[PBE+D3(BJ)] MoWS4 (Cm), 2D form, thickness 1 layer: directionally averaged hole effective mass (harmonic mean) = 0.498 m0
[revPBE+D3] Ga2PAs(100) surface (Pmn2_1), slab thickness = 5.9 Å: electron affinity = 4.7 eV
[r2SCAN] Na3VO4 (trisodium orthovanadate) (I-42m), (100) facet, slab thickness = 5.0 Å: ionization potential = 4.8 eV
[PBE] VTaO5(100) surface (Pmn2_1), slab thickness = 9.4 Å: nearest-neighbor distance averaged over all atoms = 1.761 Å, slab thickness between the outermost nuclei = 8.407 Å, separation of the closest pair of atoms = 1.594 Å
[PBEsol] AlGaIn2As4 (I-4), Be incorporated on the Al sublattice (Be(Al)), 1/4 substitution: unit cell dimension a = 5.834 Å, unit-cell parameter c = 11.68 Å, average distance from the dopant site to its 4 nearest neighbors = 2.277 Å, per-atom volume change ΔV/V_0 = -1.823 %
[r2SCAN] Pd2SrAs2(100) surface (I4/mmm), slab thickness = 8.7 Å: nearest-neighbor distance averaged over all atoms = 2.612 Å, slab thickness between the outermost nuclei = 7.009 Å, separation of the closest pair of atoms = 2.468 Å
[PBEsol] Ru2CoCu (Pmmm) (remark: doubtful): transverse sound velocity v_t of the polycrystalline aggregate = 3.307 km/s, Debye temperature Θ_D from the average sound velocity = 479.9 K
[LDA] CsTlI3 (Pm-3m): volume per atom = 44 A^3/atom
[PBE] hexagonal diamond elemental silicon(10-10) surface (P6_3/mmc), H-terminated 16.6 Å slab: calculated minimum direct band gap = 0.696 eV [observed: bulk Si (diamond, Fd-3m): smallest direct gap 3.4 eV (approximate)]
[PET-OMAD-S (machine-learned potential)] In3PAs2(11-20) surface (P3m1), slab thickness = 8.5 Å: surface energy σ = 0.6 J/m^2
[PET-OMAD-S (machine-learned potential)] Cs2TeBr3Cl3 (Fmm2): incompressibility = 11 GPa
[PBEsol] Ta3Ge5Si(001) surface (C2), slab thickness = 20.1 Å: surface energy σ = 2.0 J/m^2
[revPBE] fcc metallic silver(001) surface, slab thickness = 6.2 Å: density of electronic states g(E) within roughly 0.2 eV on either side of the Fermi level = 0.373 states/eV per atom
[RPBE] AlSc2N3 (C2/m): calculated widest DOS gap near the Fermi level E_F = 0.445 eV, calculated energy of the lowest unoccupied state relative to the highest occupied state = 0.445 eV
[HSE06] Na3As-type trilithium phosphide(10-10) surface, slab thickness = 14.6 Å: ionization potential = 4.2 eV
[PBE] SiO2 (silicon(IV) oxide) (P6_322), neutral Cu interstitial (Cu(i)), 36-site supercell: largest atomic shift in the host crystal = 0.346 Å